Simulation summary

monoclinic HfO2 (space group P21/c), Fe on Hf's site, net spin 5 μB at charge -1 and 4 μB at charge -2 by DD-r2SCAN (remark: such barriers missed their lab check, and real ones can be far lower) -> Marcus barrier height for electron trapping at the defect with charge -1 0.55 eV